Simulation summary

Task: estimate the r2SCAN result for Li2ZrSeO6 (R3, No. 146).
Answer: ρ_calc 4.695 g/cc, average nearest-neighbor distance ⟨d_NN⟩ 1.861 Å, a-axis lattice constant 5.050 Å, cell parameter along the c axis 13.46 Å and mean bond length between the Se site and its 6 nearest neighbours 1.800 Å

Task: estimate the PBE result for NbCo2Ga (P4/mmm, No. 123).
Answer: ρ_calc 8.966 g/cc, average nearest-neighbor distance ⟨d_NN⟩ 2.536 Å, a-axis lattice constant 2.797 Å, cell parameter along the c axis 6.639 Å and mean bond length between the Ga site and its 8 nearest neighbours 2.487 Å

Task: estimate the PBEsol result for K2N2O3S3 (Pm, No. 6).
Answer: ρ_calc 2.046 g/cc, average nearest-neighbor distance ⟨d_NN⟩ 1.714 Å, a-axis lattice constant 5.449 Å, lattice parameter b 5.958 Å, cell parameter along the c axis 6.322 Å and β angle of the conventional unit cell 98.02 deg

Task: estimate the r2SCAN result for Al4HfGeSi2O14 (Cm, No. 8).
Answer: ρ_calc 4.477 g/cc, average nearest-neighbor distance ⟨d_NN⟩ 1.717 Å, a-axis lattice constant 10.06 Å, lattice parameter b 7.684 Å, cell parameter along the c axis 6.410 Å and β angle of the conventional unit cell 106.8 deg